Computed values

Within DFT (r2SCAN), Pb2Ge3 (space group R3m, #160) (remark: metallic, and in good metals electrons carry most of the heat; the lattice part leaves out scattering by electrons, so may be too high) is found to have a κl,avg (300 K) of 8.031 W/(m K), a lattice thermal conductivity perpendicular to the c axis at 300 K of 9.230 W/(m K) and an average lattice thermal conductivity of the isotopically pure crystal at 300 K of 8.213 W/(m K).

Au2SiS3 (space group Cc, #9) (lattice fixed to that of Au2GeS3) was studied in hybrid DFT (HSE06), where its calculated bandgap equals 2.41 eV.

BaSrMgAs2 (space group Cmc21, #36) was studied in DFT (r2SCAN), where its directionally averaged hole effective mass (harmonic mean) equals 0.493 m_e.

Within DFT (PBEsol), Sr3PdAl3Ge2 (space group P-62m, #189) is found to have a Hill shear modulus of 37.63 GPa, an E_Hill of 93.25 GPa, a c11 of 89.52 GPa, a c12 of 37.78 GPa, a c13 of 41.00 GPa and a c33 of 124.2 GPa.

Within hybrid DFT (HSE06), ScAlSi (space group P-62m, #189) (remark: doubtful: it includes the strain energy of another functional's geometry) is found to have a formation enthalpy of -0.58 eV/atom.

LaZrAs (space group P4/nmm, #129) was studied in DFT (r2SCAN), where its a-axis length equals 4.238 angstrom, its unit cell dimension c equals 8.324 angstrom, its D_calc equals 6.777 g/cc and its mean distance to the closest neighbouring atom equals 2.984 angstrom.

Within PET-OMAD-S (machine-learned potential), Al (space group Cmcm) is found to have a lowest Γ-point phonon frequency excluding acoustic modes (imaginary reported as negative) of 164.3 cm^-1.

Sc3SiTeSe (space group Imm2, #44) was studied in DFT (PBEsol) (remark: doubtful: it relaxed to a cell whose proportions differ from the given one's by over 8%), where its near-Fermi-level density of states (DOS, window half-width ≈ 0.4 eV) equals 0.376 states/eV per atom, its maximum zone-centre phonon frequency ω_max of the modelled cell equals 348.8 cm^-1 and its excess enthalpy over a mechanical mixture of Immm Sc3SiSe2 and Immm Sc3SiTe2 equals 20.64 meV/atom.

GeSc2Se4 (space group R3m, #160) was studied in rVV10, where its formation enthalpy equals -1.23 eV/atom.

Within DFT (PBEsol), Ag2SiSeTe2 (space group Cmc21, #36) (remark: doubtful: the gap is so narrow that the bands may be inverted) is found to have a directionally averaged hole effective mass (harmonic mean) of 0.492 m_e.

Within DFT (PBEsol), Sr2CaO3 (space group P-3m1, #164) (biaxially strained by -0.5% in the (0001) plane) (remark: without LO-TO splitting) is found to have an ω_max(Γ) of 472 cm^-1.

aluminum monotelluride (space group P-3m1, #164) was studied in HSE06+D3, where its calculated bandgap equals 1.70 eV.

β-thorium(IV) chloride was studied in DFT (PBEsol), where its average high-frequency dielectric constant equals 3.922, its direction-averaged n(0) equals 1.980 and its birefringence (ne − no) equals -0.103.

Within DFT (PBEsol), ScAgMo2O8 (space group I-4m2, #119) (at p = 7.5 GPa) (remark: doubtful) is found to have a static εr of 13.6.

TiSeTe (space group P-3m1) (on the lattice of HfSeTe) was studied in r2SCAN+D3(BJ), where its mean distance to the closest neighbouring atom equals 2.706 angstrom and its average distance from the Ti site to its 6 nearest neighbors equals 2.706 angstrom.

Within DFT (r2SCAN), Cu2In (space group Cmcm, #63) is found to have a near-Fermi-level density of states (DOS, window half-width ≈ 0.2 eV) of 0.269 states/eV per atom.